Computed values

Cd₂ZnSe₃ in Imm2 by r²SCAN+rVV10 → density 5.56 g/cm^3, formation energy ΔEcp relative to the most competing phases 8 meV atom⁻¹, atomization energy per atom 2.83 eV per atom
NaBiTe₂ in I4₁/amd by r²SCAN, of the electrons alone, at long wavelengths → linear birefringence 2.887, refractive index (RI) 5.841